Calculated properties

crystal & system & theory & remark & preferred charge state in the p-type limit (Fermi level at the In$_{0.5}$Ga$_{0.5}$As VBM) [e] & q (E$_F$ at In$_{0.5}$Ga$_{0.5}$As CBM) [e] \\
\hline
As-vacancy–2H complex near the Al$_2$O$_3$/In$_{0.5}$Ga$_{0.5}$As(001) interface, In$_{0.5}$Ga$_{0.5}$As cation-terminated & depth 2.0 Å in In$_{0.5}$Ga$_{0.5}$As from interface 1, upper cation-terminated In$_{0.5}$Ga$_{0.5}$As(001)/Al$_2$O$_3$ interface & HSE06 & one site in one model; shallow levels aren't counted; the passivant doesn't stay bonded at the defect; includes a wider rearrangement of the stack; its depth differs with its charge & 3 & 1 \\